Simulation summary

At the r2SCAN with spin–orbit coupling level, KSr4Sb3O12 [Im-3m] shows a valence-band ΔSO of 0.019 eV, a spin-splitting energy ΔE (VB) of 0.00 meV, a k-linear spin-splitting coefficient of the valence band of 0.00 eV Å, a spin splitting of the conduction band of 0.00 meV and a spin-splitting coefficient α for conduction electrons of 0.00 eV Å. At the r2SCAN with spin–orbit coupling level, Tl₄CaU₃O₁₂ [Im3̄m] shows a valence-band ΔSO of 0.11 eV, a spin-splitting energy ΔE (VB) of 0.00 meV, a k-linear spin-splitting coefficient of the valence band of 0.00 eV Å, a spin splitting of the conduction band of 0.00 meV and a spin-splitting coefficient α for conduction electrons of 0.00 eV Å. According to r2SCAN with spin–orbit coupling, ordered Mg₀.₂₅Zn₀.₇₅S [I4̄2m] has a valence-band ΔSO of 0.060 eV, a spin-splitting energy ΔE (VB) of 0.00 meV and a spin splitting of the conduction band of 0.00 meV. At the r2SCAN with spin–orbit coupling level, BeZnSi₂P₄ [I4̄] shows a valence-band ΔSO of 0.059 eV, a spin-splitting energy ΔE (VB) of 0.00 meV and a spin splitting of the conduction band of 3 meV. According to r2SCAN with spin–orbit coupling, double perovskite He₂CaZrF₆ has a valence-band ΔSO of 0.031 eV, a spin-splitting energy ΔE (VB) of 0.00 meV, a k-linear spin-splitting coefficient of the valence band of 0.00 eV Å, a conduction-band split-off energy of 0.099 eV and a spin splitting of the conduction band of 0.00 meV. At the r2SCAN with spin–orbit coupling level, ordered Mg₀.₇₅Cd₀.₂₅Te [P4̄3m] shows a valence-band ΔSO of 0.82 eV, a spin-splitting energy ΔE (VB) of 0.00 meV and a spin splitting of the conduction band of 0.00 meV. At the r2SCAN with spin–orbit coupling level, C₂₄H₃₄Cl₂N₄NiO₄P₂S₄ [P1̄] shows a valence-band ΔSO of 0.17 eV, a spin-splitting energy ΔE (VB) of 0.00 meV, a k-linear spin-splitting coefficient of the valence band of 0.00 eV Å, a spin splitting of the conduction band of 0.00 meV and a spin-splitting coefficient α for conduction electrons of 0.00 eV Å. According to r2SCAN with spin–orbit coupling, AgMg2GaSe4 [I-42m] has a valence-band ΔSO of 0.24 eV, a spin-splitting energy ΔE (VB) of 10 meV, a k-linear spin-splitting coefficient of the valence band of 0.23 eV Å and a spin splitting of the conduction band of 0.00 meV. At the r2SCAN with spin–orbit coupling level, Ba₃LaScS₆ [R3̄c] shows a valence-band ΔSO of 0.12 eV, a spin-splitting energy ΔE (VB) of 0.00 meV, a k-linear spin-splitting coefficient of the valence band of 0.00 eV Å, a spin splitting of the conduction band of 0.00 meV and a spin-splitting coefficient α for conduction electrons of 0.00 eV Å. At the r2SCAN with spin–orbit coupling level, TiMnCoGe [F4̄3m] shows a valence-band ΔSO of 0.023 eV, a spin-splitting energy ΔE (VB) of 0.00 meV and a spin splitting of the conduction band of 0.00 meV. At the r2SCAN with spin–orbit coupling level, Li₂MgZnAs₂ [P4̄m2] shows a valence-band ΔSO of 0.27 eV, a spin-splitting energy ΔE (VB) of 0.00 meV and a spin splitting of the conduction band of 0.00 meV. According to r2SCAN with spin–orbit coupling, KRhRuCl6 [P312] has a valence-band ΔSO of 0.18 eV, a spin-splitting energy ΔE (VB) of 110 meV and a spin splitting of the conduction band of 0.00 meV.